Calculated properties

compound, symmetry, case, method, remark, result
Co2VNbGe2, "Pm, No. 6", "Fe_Co center (site 1 of 8), 1 in 16", r2SCAN, -, computed widest gap near the Fermi level 0.572 eV; computed gap between filled and empty levels 0.023 eV
K3HWOS4, "Pmn21, No. 31", "I_S center (site 2 of 3), 1 in 16", r2SCAN, -, computed widest gap near the Fermi level 1.943 eV; computed gap between filled and empty levels 0.752 eV
ordered Hg0.5Zn0.5S, "Pna21, No. 33", "P_S center (site 1 of 2), 1 in 16", r2SCAN, -, computed widest gap near the Fermi level 1.016 eV; computed gap between filled and empty levels 0.000 eV
Zr6O11, Pmm2, "Nb substituting for Zr (site 3 of 6), 8.33% Nb", PBEsol, -, computed widest gap near the Fermi level 2.238 eV; computed gap between filled and empty levels 0.000 eV
TaMg2N3, "C2/m, No. 12", "Mo_Ta center, 1 in 6", DD-RSH-CAM, doubtful, computed widest gap near the Fermi level 1.366 eV
AlGa2InP4, "I-4, No. 82", -, PBEsol, -, computed widest gap near the Fermi level 1.536 eV; computed gap between filled and empty levels 1.536 eV
HfK2TeO6, "Fm-3m, No. 225", "Ta_Hf center, 1 in 4", HSE06, -, computed widest gap near the Fermi level 3.139 eV; computed gap between filled and empty levels 0.000 eV
Zn4Mg3O7, "Imm2, No. 44", "La_Mg center (site 2 of 2), 1 in 6", HSE06, -, computed widest gap near the Fermi level 2.919 eV; computed gap between filled and empty levels 0.000 eV
NiC4N6, "P42/mnm, No. 136", -, r2SCAN+rVV10, -, computed widest gap near the Fermi level 2.316 eV; computed gap between filled and empty levels 2.316 eV
Ga3PAsSb, "P1, No. 1", -, LDA, -, computed widest gap near the Fermi level 0.229 eV; computed gap between filled and empty levels 0.229 eV
InSe3, "P1, No. 1", "Bi_Se center (site 6 of 6), 8.33% Bi", HSE06+D3(BJ), "doubtful: the cells may differ in a second way, such as a distortion that only some of them made, so their differences needn't come from the stated change", computed widest gap near the Fermi level 0.716 eV
In2BaTe4, "P4/nbm, No. 125", -, LDA, -, computed widest gap near the Fermi level 0.800 eV; computed gap between filled and empty levels 0.800 eV
Mg2BaS3, "Immm, No. 71", "Te_S center (6-fold site), 1 in 27", evGW0@r2SCAN, -, computed widest gap near the Fermi level 3.350 eV; computed gap between filled and empty levels 3.350 eV
thortveitite (Sc2Si2O7), C2/m, "Gd substituting for Sc, 1 in 8", HSE06, -, computed widest gap near the Fermi level 6.510 eV; computed gap between filled and empty levels 6.510 eV; net spin moment of the cell 7 μB; largest spin moment on one atom 6.843 μB
CoBiAsO5, P-1, -, HSE06, -, computed widest gap near the Fermi level 3.753 eV; computed gap between filled and empty levels 3.753 eV; largest spin moment on one atom 2.687 μB
Ag5PO4Se, "P4/nmm, No. 129", "Sb_P center, 1 in 4", HISS, -, computed widest gap near the Fermi level 1.632 eV; computed gap between filled and empty levels 1.632 eV